When a missing aluminum atom in Cu₃Al (Pmmn) (axes labelled so that a is shorter than b) is calculated with LAK + defect scattering theory (remark: not checked against measurements), the isotropic average of the dilute-limit defect resistivity per at.% is 7.42 μΩ cm per at.%.
We ran RPBE//r2SCAN+rVV10 on the reaction O-H* + ZrCl4 → O-ZrCl3* + HCl (first ligand exchange) on hydroxylated β-Ga₂O₃ substrate, (010) face, OH site density 5.8 nm^-2 (terminal) and 5.8 nm^-2 (bridging) (1.37 nm² surface cell) (remark: not checked against measurements) and found that its precursor-state adsorption energy before reaction (negative = bound) is -0.78 eV and its reaction energy at the most stable site found, from separated reactants to separated products is -0.41 eV.
When 2H-MoS₂:Re (P63/mmc, 12.5% Mo-site substitution, [Re] = 2.3×10²¹ cm⁻³) (ordered uncharged dopants in a bulk layered crystal, r2SCAN+rVV10-optimized lattice of the undoped material, spin-orbit effects ignored) is calculated with LAK on r2SCAN+rVV10 geometries (remark: not checked against measurements), the doping-induced conduction band edge shift ΔE_c for the lowest split level (majority spin) is -0.233 eV, the spectral weight of the lowest sublevel of the split conduction band edge (majority spin) is 42 %, the shift of the second-lowest majority-spin component of the split CBM relative to the undoped CBM is -0.083 eV and the spectral weight of the second-lowest level into which the conduction band edge splits (majority spin) is 49 %.
When an O atom (bonded to 2 Ga and 1 Zn; 2.38 Å from the defect) at an O vacancy holding two H (charge 0; as two H on metals; the missing O was bonded to 3 Ga; nearest metals Ga at 1.6 Å, Ga at 2.2 Å, Ga at 3.1 Å, Zn at 3.2 Å and Ga at 3.3 Å) in gallium zinc oxide (amorphous, 2 Ga per 1 Zn) is calculated with LAK on r2SCAN geometries (remark: such values missed their lab check; a learned potential made the glass), the ¹⁷O quadrupolar coupling constant C_Q is 4.63 MHz.
When F at an interstitial site of the Σ5 (310)[001] symmetrical tilt boundary in CsCl-structured NiAl (Γ = 1/0.78 atoms/nm²) is calculated with RPBE (remark: not checked against measurements), the Rice-Wang change in work of separation per solute atom, solute left in its as-cleaved position (negative if embrittling) is -2.06 eV.
We ran r2SCAN+rVV10 on an inhibitor layer of butanethiol (bound by BuSH → C4H9S* + ½ H2) on clean (100) surface of TiN (1.78 nm² supercell) (remark: this method missed its lab check on layers' densities and losses) and found that its differential reaction energy per molecule between coverages of 0 and 0.6 nm⁻² is -1.57 eV, its differential reaction energy per molecule between coverages of 0.6 and 1.1 nm⁻² is -1.62 eV, its differential reaction energy per molecule between coverages of 1.1 and 1.7 nm⁻² is -1.61 eV, its differential reaction energy per molecule between coverages of 1.7 and 2.2 nm⁻² is -1.77 eV, its differential reaction energy per molecule between coverages of 2.2 and 3.4 nm⁻² is -1.41 eV and its differential reaction energy per molecule between coverages of 3.4 and 3.9 nm⁻² is -1.05 eV.
When a single HF molecule interacting with a perfect freestanding hexagonal SiO₂ bilayer is calculated with HSE06-D3(BJ) on r2SCAN+rVV10 geometries (remark: r2SCAN+rVV10 missed its lab check on the few such cases measured; partly strain, at r2SCAN+rVV10's lattice constant), the ΔE_TS for permeation (vs. free gas) is 0.098 eV, the diffusion barrier through the sheet, starting from the physisorption site is 0.248 eV and the activation energy E_a from the in-pore minimum to the highest point of the crossing path is 0.32 eV.
We ran r2SCAN with a full core hole on an O atom (neighbours In at 2.09 Å (which has 5 O), In at 2.09 Å (6 O), In at 2.11 Å (5 O)) in amorphous form of In₂O₃ (pristine, quenched model 1, 1 eV broadening, energies calibrated against the measured ZnO peak) (remark: such values missed their lab check; a learned potential made the glass) and found that its rising-edge energy at 0.25 Mb in the O K-edge absorption spectrum is 531.07 eV, its spectral centroid E_c of the oxygen K-edge absorption in the range 528 to 548 eV is 538.22 eV, its O K-edge XAS peak position (1st of 2 peaks) is 533.1 eV and its O K-edge NEXAFS peak energy (2nd peak out of 2) is 537.8 eV.
We ran transition-state theory on r2SCAN+rVV10 on the reaction Si-O + HF → Si-F + H-O of one molecule with one Si-O bond in methyl-terminated OSG (SiCOH) with Me/Si = 1.0 (Si₂₂C₂₂O₃₃H₆₆ cell) (at one 1.63 Å bond selected for a low product energy, attacked Si coordinated by 3 O and 1 C, leaving O by 2 Si, Si–O–Si angle 135°) (remark: not checked against measurements; the glass is a bond-switching model; no tunnelling or back reaction) and found that its log10 of the pre-exponential factor in s⁻¹ at 900 °C, including the zero-point contribution is 12.3.
We ran transition-state theory on r2SCAN+rVV10 on the reaction ZnEt2 → C4H9Zn* + H* (by C-H scission; ZnEt2 = diethylzinc) at a full inhibitor layer of aniline (bound by aniline → C6H6N* + ½ H2; 2.6 per nm²) on pristine Mo(110) (surface cell area 1.54 nm², p = 10 Pa) (remark: not checked against measurements; assumes that the H is carried off; the inhibitors move aside, over an unknown barrier; with estimated vibrations) and found that its common logarithm of the net per-site reaction rate in s⁻¹ at 150 °C, competition from other reactions ignored is -13.3, its common logarithm of the net per-site reaction rate in s⁻¹ at 250 °C, competition from other reactions ignored is -10.7 and its common logarithm of the net per-site reaction rate in s⁻¹ at 350 °C, competition from other reactions ignored is -8.9.
We ran r2SCAN+rVV10 on a free-standing (011) film of 8 cation layers cut from polar orthorhombic (Pca21) ZrO2 (polar axis c, with 1 × (F⁻ added on the positive face and O replaced by F on the negative face) per 38 Å² cell) (remark: not checked against measurements) and found that its average Bader charge per cation in cation layer 7 from the P+ surface is 2.70 e and its average Bader charge per cation in cation layer 8 from the P+ surface is 2.63 e.
We ran optB88-vdW//r2SCAN+rVV10 on the reaction HfCl4 → HfCl3* + Cl* at a full inhibitor layer of ethanol (bound by EtOH → C2H5O* + ½ H2; 5.4 per nm²) on pristine Co(0001) (1.47 nm² supercell) (remark: not checked against measurements; the inhibitors move aside, over an unknown barrier; the top may be a constrained point on the way into the layer) and found that its E_TS relative to the separated reactants is 0.02 eV and its E_TS(inhibited) − E_TS(uninhibited), each at its best site is 1.78 eV.
We ran LAK on r2SCAN geometries on an O atom (bonded to 1 Ga and 2 Zn at 1.81 to 1.93 Å) in low-density amorphous InGaZnO₄ (4.75 g/cm³) (pristine, quenched model 8) (remark: such values missed their lab check; a learned potential made the glass) and found that its ¹⁷O quadrupolar coupling constant C_Q is 4.77 MHz.
When an O vacancy with added 2 F near the interface of amorphous HfO2 on monolayer WSe2 (a-HfO₂ side of interface 1, d = 2.0 Å) is calculated with HSE06+D3(BJ) (remark: one site in one model; the defect moves or rebonds away from this site; includes a wider rearrangement of the stack; a lower structure may be missing; not checked against measurements), the binding energy (positive if bound) relative to 2 separate atoms of interstitial F 5.5 Å into the amorphous HfO2 (Fermi level at the VBM of monolayer WSe2) is 3.74 eV, the binding energy (positive if bound) relative to 2 separate atoms of interstitial F 5.5 Å into the amorphous HfO2 (Fermi level at mid-gap of monolayer WSe2) is 3.74 eV and the binding energy (positive if bound) relative to 2 separate atoms of interstitial F 5.5 Å into the amorphous HfO2 (Fermi level at the CBM of monolayer WSe2) is 3.74 eV.
We ran transition-state theory on r2SCAN+rVV10 on the reaction SiH2Cl2(g) → SiH2Cl* + Cl* (dissociative adsorption; SiH2Cl goes to the C atom and Cl to the Si atom) at the two atoms of one dimer (bare Si and bare C) on H-terminated Si(001)-(2×1) except at the reaction site (2.36 nm² surface cell) (remark: this method missed its lab check on barriers) and found that its log10 r (r in s⁻¹ per free site), from the gas phase at 1 Torr and 400 °C is 3.2, its log10 r (r in s⁻¹ per free site), from the gas phase at 1 Torr and 600 °C is 2.8, its log10 r (r in s⁻¹ per free site), from the gas phase at 1 Torr and 800 °C is 2.7, its log10 r (r in s⁻¹ per free site), from the gas phase at 1 Torr and 1000 °C is 2.6, its log k (base 10, s⁻¹) referenced to the adsorbed state, T = 400 °C is 11.4 and its log k (base 10, s⁻¹) referenced to the adsorbed state, T = 600 °C is 11.5.
When the aqueous equilibrium [TeCl(OH)3(H2O)2] + Cl⁻ + H⁺ ⇌ [TeCl2(OH)2(H2O)] + 2 H2O is calculated with ωB97M-V/SMD//B3LYP-D4 with 12 explicit outer waters (remark: not checked against measurements, and ωB97M-V/SMD's mean absolute error on binding constants is 1.8 log units), the log10 equilibrium constant (25 °C) is -3.4 and the standard Gibbs energy of reaction (Δ_rG°) at 25 °C is 19.4 kJ mol⁻¹.